Calculated properties

[HISS] SnZrO4 (#15), (0 0 1) face, 7.6 Å film: IP = 8.05 eV
[hybrid DFT (HSE06)] Ti2WSiC4 (#156), (11-20) face, 6.5 Å film (remark: doubtful: this k-mesh is coarse for a metal): IP = 4.09 eV
[DFT-PBEsol] CdMgSSe (#31), (1 0 0) face, 8.3 Å film: IP = 6.17 eV
[hybrid DFT (HSE06)] InAsS3, Ti substituting for As in a sheet, 1 in 4 (remark: doubtful): IP = 6.57 eV
[hybrid DFT (HSE06)] KBr2 (C2/m), (010) surface, 4.9 Å film: IP = 7.09 eV
[DFT (r2SCAN)] PbCsAs (#160), (0 1 0) face, 6.5 Å film: IP = 3.12 eV
[DFT-PBEsol] GaF3, (10-10) film, about 7 Å thick: IP = 9.66 eV
[DFT-PBEsol] Al4InPSb4 (#82), (1 0 0) face, 9.6 Å film: IP = 4.96 eV
[HISS+SOC] AlInPSb (#9), (0 1 0) face, 12.7 Å film: IP = 5.55 eV
[HISS] CdSiN2 (#33), (0 1 0) face, 10.0 Å film: IP = 6.60 eV
[DFT-PBEsol] AuCsTe (#51), (0 0 1) face, 21.8 Å film: IP = 3.52 eV
[DFT-PBEsol] Rb4OBr2 (I4/mmm), (100) surface, 5.4 Å film: IP = 2.40 eV
[TM] SnZr2Hf2S10 (#12), 2D sheet, 2 layers: IP = 6.58 eV
[PBEsol+SOC] rock-salt strontium polonide, (0 0 1) face, 13.5 Å film: IP = 3.77 eV
[hybrid DFT (HSE06)] HgAg2GeSSe3 (#8), (0 1 0) face, 12.4 Å film: IP = 6.38 eV
[r²SCAN+rVV10] germanium telluride (#156), 2D sheet, 3 layers (remark: doubtful): IP = 4.85 eV